Calculated properties

r2SCAN on HSE06 geometries run on 4H-SiC (P63mc), Cl on C's site next to vanadium (V, which isn't a vacancy) on Si's site, 4H polytype, charge +2, spin 1, on the quasi-cubic site of C and the quasi-cubic site of Si, about C3v symmetry, nucleus: Si with 4 C at 1.89 to 1.96 Å, 4.37 Å from the atom with the most spin (remark: the isotropic part lacks core polarization) finished: isotropic ²⁹Si hyperfine parameter A_iso = 1.83 MHz, ²⁹Si anisotropic hyperfine parameter b (with A∥ = a + 2b) = 0.15 MHz